- Ba2 Ge1 Pd2 (Fdd2, orthorhombic): r²SCAN density 7.08 g/cm³, energy above competing phases 19 meV/atom, cohesive energy 3.94 eV/atom, states at Fermi level 0.07 per eV per atom
- Mg1 Rh2 Zr1 (Fm-3m, cubic): r²SCAN phonon-limited resistivity at 300 K 10.2 μΩ cm
- Te3 Th1 (Cmcm, orthorhombic): r²SCAN+rVV10 net moment 0.00 μB/atom
- In1 Mg2 O6 Sb1 (R3, rhombohedral): r²SCAN, averaged at 300 K mean hole mass 4.04 mₑ
- CaNiSi2 (Cmcm): r²SCAN width of the hyperbolic range of photon energy 0.00 eV, chroma C* 3, lightness L* 69, redness a* 2, yellowness b* 3, least plasma energy over polarisations 4.09 eV
- AlB2-type CaB2: r²SCAN+rVV10 density 2.82 g/cm³, energy above competing phases 168 meV/atom, cohesive energy 5.16 eV/atom, states at Fermi level 0.29 per eV per atom
- I2 Na1 O4 Sb3 (P1, triclinic): HSE calculated band gap 3.16 eV
- hexagonal KLiSO4: r²SCAN (remark: without LO-TO splitting) top optical phonon 1199 cm-1
- N1 Na1 O1 Ti1 (Pmmn, orthorhombic): r²SCAN density-of-states mass of the electrons 1.30 mₑ, electron mass in the lightest direction 0.15 mₑ, electrons' distance to the next band at their edge 2.19 eV, density-of-states mass of the holes 1.15 mₑ, hole mass in the lightest direction 0.14 mₑ, holes' distance to the next band at their edge 1.20 eV
- F2 Mo1 O4 Pb2 (Aea2, orthorhombic): r²SCAN, static, by perturbation theory powder-averaged static d 3.03 pm/V, largest static d for like polarisations 4.62 pm/V
- Sr1 Te3 (Cmcm, orthorhombic): r²SCAN+rVV10 width of the clear window above the lowest plasmon 0.28 eV, width of the hyperbolic range of photon energy 1.25 eV, chroma C* 2, lightness L* 85, redness a* 1, yellowness b* 1
- xenotime-type ScAsO4: HSE calculated band gap 6.05 eV
- BaSbI (P21/m): HSE06+D3 calculated least direct gap 0.36 eV, density 5.95 g/cm³
- Ge1 Hg2 Se4 (I-4, tetragonal): DD-r²SCANH with spin-orbit coupling excess of the least direct gap over the band gap by DD-r2SCANH 0.00 eV
- Cs2 F4 Pt1 (P4/mmm, tetragonal): r²SCAN+rVV10 net moment 0.00 μB/atom
- Br1 Ga1 Se1 (Pnma, orthorhombic): a calculation of effective masses (r²SCAN on HSE06+D3's structure, without spin-orbit coupling) hole mass in the lightest direction 0.64 mₑ, hole mass in the heaviest direction 20.76 mₑ, holes' distance to the next band at their edge 0.01 eV, electrons' least distance to the next band, among the states near their edge 0.42 eV, holes' least distance to the next band, among the states near their edge 0.00 eV
- NaPdTl2 (Fm-3m): r²SCAN net moment 0.00 μB/atom
- P2 Rh2 Si1 (P6_3/mmc, hexagonal), element: Rh: r²SCAN, initial state alone mean initial-state estimate of the Rh 3d5/2 binding energy 307.37 eV, range of the initial-state estimates of Rh 3d5/2 over the sites 0.00 eV
- Nb1 Se2 Sn1 (P-6m2, hexagonal): r²SCAN, for the best-conducting or the mean polarisation energy of the lowest plasmon for the best-conducting or the mean polarisation 19.35 eV
- Ba1 Li1 N1 (P4_2/mmc, tetragonal): r²SCAN energy of formation -0.49 eV/atom
- Be1 F4 K1 Li1 (P6_3, hexagonal): r²SCAN+rVV10 volume 13.1 Å³/atom
- Be1 Ru2 Si1 (Fm-3m, cubic): r²SCAN logarithmic mean energy of the phonons that couple in r2SCAN 22.3 meV, London penetration depth without defects in r2SCAN 29 nm, coherence length without defects in r2SCAN 721 nm, spread of the superconducting gap over the Fermi surface in r2SCAN 72 %, product of λ and the phonons' mean square energy in r2SCAN 324 meV²
- Cl1 Se2 Sn2 Tl1 (Pmn2_1, orthorhombic): r²SCAN mean electron mass 0.22 m_e
- Ba1 F6 Rb2 Sn1 (R3, rhombohedral): r²SCAN, of the electrons alone, at long wavelengths refractive index 1.555, birefringence 0.003